amorphous SiO2 with 4.1 OH per nm², carrying the product of O-H* + Ru(PhEt)(Et-chd) → O-Ru(PhEt)(Et-chd·H)*, reaction Ru(PhEt)(Et-chd·H)* + H2 → RuH(PhEt)* + Et-chd·H2, 1.45 nm² cell
functional: optB88-vdW//r²SCAN+rVV10
remark: not checked against measurements; a higher saddle may lie on the way; a lower path may exist; one patch of a glass that a learned potential made; the precursor's own reaction is doubtful; the slab has a lower form
activation barrier from the adsorbed state: 0.84 eV
apparent barrier (transition state vs. separated reactants): 0.73 eV

EI fragmentation of gaseous Ti(NH3) to Ti⁺ (Ti(NH3) + e⁻ → Ti⁺ + NH3 + 2e⁻)
functional: B2GP-PLYP-D3(BJ)//ωB97X-D3(BJ)
remark: not checked against measurements
thermodynamic threshold energy at 0 K: 7.42 eV

product complex for the gas-phase abstraction reaction TaCl5 + SiCl3 → TaCl4 + SiCl4, 2S+1 = 2
functional: PW6B95-D3(BJ)//ωB97X-D3(BJ)
remark: not checked against measurements; strong spin-orbit coupling is left out
H_rel (298 K, separated reactants as zero): -88.4 kJ/mol

nickel monosilicide (NiSi) (#62), randomly distributed C interstitials, 6.2 per 100 lattice sites, initial site selected by a machine-learning potential
functional: r²SCAN on PBEsol geometries
remark: the interstitials may not be on their most stable site; many defects may have changed form on relaxing; a cell changed shape, which a film might not allow
N(E_F): 0.30 states/(eV atom)

hydroxylated monoclinic HfO2(-111) surface (2.3 terminal OH/nm², 2.3 bridging OH/nm²), surface Hf atom (bonded to 6 O, and to N of the adsorbate; 1.9 Å below the adsorbate-free surface's top heavy atom) beside intact adsorbed aniline, 0.76 nm⁻² coverage
functional: PBEsol ΔSCF on r²SCAN+rVV10 geometries
remark: its lab check passed, but had no case like this; its calibration, in a metal, may not carry over; less sure for a transition metal in a compound
Hf 4f7/2 core-electron binding energy (CEBE) from the adsorbate-free substrate's vacuum level on a scale anchored to one measured line: 20.69 eV

InGaZnO4 (P2/m), Zn on Ga's site next to interstitial H, with its cations ordered, net spin 1 μB at charge +1 and 0 μB at charge 0
functional: HISS
remark: from an extrapolated curve; such barriers missed their lab check, and real ones can be far lower
activation barrier for capture of an electron at charge +1, Marcus model: 0.97 eV
ΔE_b for hole capture, q = 0 (classical, from potential energy curves along the configuration coordinate): 0.06 eV
hole capture barrier from Marcus theory (initial charge state 0): 0.07 eV

gaseous WF3(NH2), name: amidotrifluorotungsten
functional: B2GP-PLYP-D3(BJ)//ωB97X-D3(BJ)
electronic energy of the triplet state with respect to the singlet state: 0.32 eV

pristine Ru(0001), (1-ethyl-1,4-cyclohexadiene)(ethylbenzene)ruthenium adsorbed on a full inhibitor layer of butanal (bound by butanal → C4H7O* + ½ H2; 3.8 per nm²), 1.57 nm² supercell
functional: r²SCAN+rVV10
remark: not checked against measurements
E_ads of the molecule (negative = bound): -0.91 eV

bare cubic TaN(100), distorted, MoO2Cl2 adsorbed, 1.54 nm² supercell
functional: transition-state theory on r²SCAN+rVV10
remark: not checked against measurements; the ideal slab's distortion is peculiar to this cell
Arrhenius activation energy for molecular desorption (250 °C): 6.65 eV
log10 of the attempt frequency for molecular desorption in s⁻¹ at 250 °C: 19.6
log10 of the molecular desorption rate constant in s⁻¹ at 150 °C: -59.7
log10 of the molecular desorption rate constant in s⁻¹ at 250 °C: -44.5
log10 of the molecular desorption rate constant in s⁻¹ at 350 °C: -34.2
log10 of the molecular desorption rate constant in s⁻¹ at 450 °C: -26.8

Rh (Fm-3m), cleavage on the (110) plane, cut between atomic planes 1.34 Å apart
functional: RPBE on rescaled r²SCAN geometries
remark: not checked against measurements; may be of another magnetic state
relaxed W_sep (1×1 cell, total for the two surfaces): 4.33 J/m²
rigid decohesion energy (sum over both surfaces, no relaxation): 4.53 J/m²
ideal cleavage strength (rigid separation, estimated at the opening where the r2SCAN stress peaks): 28.9 GPa

gas-phase ion-pair formation e⁻ + InCl2(OtBu) → InCl2⁻ + OtBu⁺ (rearranged) + e⁻
functional: B2GP-PLYP-D3(BJ)//ωB97X-D3(BJ)
remark: not checked against measurements
thermodynamic threshold energy at 0 K: 5.58 eV

vacancy-compensated monoclinic P21/c ZrO2 (12.5 cation% La, 3.12% of O sites vacant) with the dopants in successively filled adjacent cation layers perpendicular to [010] of the polar phase, Zr28La4O62 periodic cell, no epitaxial constraint, relaxed lattice
functional: hybrid DFT (HSE06)
remark: not checked against measurements
theoretical bandgap energy (counting any defect levels): 5.02 eV

bond scission in a free RhCl(PF3) molecule to form RhCl and PF3
functional: r²SCAN-D4//ωB97X-D3(BJ)
remark: not checked against measurements; a ground state's spin is unsure
bond dissociation energy D_0: 2.15 eV

Si vacancy near the interface of HfO2/SiO2 on Si0.75Ge0.25(001) strained to Si, 1.7 Å into the Si0.75Ge0.25 from interface 1, the upper (001) face of Si0.75Ge0.25 against SiO2, at a site bonded to 1 Ge + 3 Si
functional: DFT (r2SCAN)
remark: one site in one model; a nearby site is lower; a lower state of another sort isn't counted; includes a wider rearrangement of the stack; the same calculation in HSE06 missed its lab check
effective Hubbard correlation energy U of the defect at charge 0: 0.64 eV

bare, unpassivated (110) RuAl, surface Ru atom (bonded to H, 6 Al and 4 Ru, and to Si of the adsorbate; 0.1 Å above the adsorbate-free surface's top heavy atom) beside reacted SiH2 (split into SiH (on Ru) and H (on Ru)), 1.00 nm⁻² coverage
functional: RPBE ΔSCF on r²SCAN+rVV10 geometries
remark: its lab check passed, but had no case like this; other products may be lower
ΔE_B(Ru 3d5/2) relative to the substrate line: 0.36 eV

half-Heusler MgCuSb, r2SCAN-relaxed structure
functional: r²SCAN + SOC + Boltzmann transport with a constant mean free path
remark: the same calculation in r2SCAN missed its lab check
ordinary low-field Hall coefficient R_H at 295 K (negative for electrons): -5.65 ×10⁻¹⁰ m³/C